Crystal	Symmetry	Case	Method	Remark	Result
orthorhombic ordered Hf0.5Ti0.5Si0.5Ge0.5	Pmmm, orthorhombic	-	GGA-PBEsol	-	density of states N(E) averaged over approximately EF ± 0.4 eV 0.576 states/eV per atom
trigonal ordered Cd0.25Zn0.75S0.5Se0.5	P3m1, trigonal	neutral Cd vacancy, 32-atom cell, from the pure elements	PBE+D3(BJ)	doubtful: it includes the strain energy of another functional's geometry	energy of formation 3.61 eV
monoclinic AuCoSe4	P21/c, monoclinic	-	r²SCAN	-	density of states N(E) averaged over approximately EF ± 0.4 eV 0.484 states/eV per atom
orthorhombic CoFe2Ni	Pmmm, orthorhombic	(110) surface, 8.1 Å film	DFT-LDA	-	density of states N(E) averaged over approximately EF ± 0.2 eV 1.171 states/eV per atom; degree of spin polarisation around EF -47.46 %; maximum local spin moment 2.752 Bohr magnetons
SrLaPd4As4	C2/m	-	GGA-PBEsol	-	unit-cell parameter a 11.17 Å; lattice parameter b 4.317 Å; cell length c 8.638 Å; volumetric mass density 8.228 g/cm3; avg. NN distance rNN 2.673 Å; angle between the a and c axes of the conventional cell 112.8 degrees
TiMoS2Se2	P3m1	Sb substituting for Se (next to 3 Ti), 1 in 8	r2SCAN+rVV10	doubtful: it includes the strain energy of another functional's geometry	ΔE_sub 1.79 eV
orthorhombic MoTaTiW	Cmm2, orthorhombic	(010) surface, 9.1 Å film	DFT-LDA	-	avg. NN distance rNN 2.665 Å; film thickness measured between the outermost atomic centers 6.806 Å; minimum interatomic distance 2.635 Å
trigonal C2GeSi2Sn2Ti	P3m1, trigonal	-	GGA-PBE	-	density of states N(E) averaged over approximately EF ± 0.4 eV 0.432 states/eV per atom; degree of spin polarisation around EF 31.68 %; maximum local spin moment 1.226 Bohr magnetons